DFT results

low-cristobalite SiO₂(101) with 4.9 single silanol groups per square nanometre, reaction O-Cu(dmap)* + N2H4 → O-Cu(NHNH2)* + Hdmap (co-reactant's ligand exchange; following O-H* + Cu(dmap)2 → O-Cu(dmap)* + Hdmap; the grafted Cu is bonded to one O and one OH of the surface; dmap = 1-dimethylamino-2-propoxo), 1.63 nm² cell / RPBE//r2SCAN+rVV10 (remark: r2SCAN+rVV10 missed its lab check on barriers; a lower path may exist; the reference surface relaxed to a lower form) / ΔE‡ (from the adsorbed state) 0.74 eV / transition-state energy relative to the separated reactants 0.36 eV / ΔE‡_rev (adsorbed products) 0.38 eV / overall reaction barrier, maximum energy rise from any state to a subsequent state, including product desorption 0.74 eV
Si(100)-(2×1), with one H on each dimer atom, reaction Si-H* + MnCp2 → Si-Mn(C5H5)* + CpH (ligand exchange on a hydrogen-ended surface), 1.18 nm² cell / r2SCAN+rVV10 (remark: not checked against measurements; a higher saddle may lie on the way; a spin crossing wasn't calculated; its electronic state is in doubt; the path was followed in a higher electronic state; the saddle covers only a later part of the step) / ΔE‡ (from the adsorbed state) 1.21 eV / transition-state energy relative to the separated reactants 0.37 eV / overall reaction barrier, maximum energy rise from any state to a subsequent state, including product desorption 1.21 eV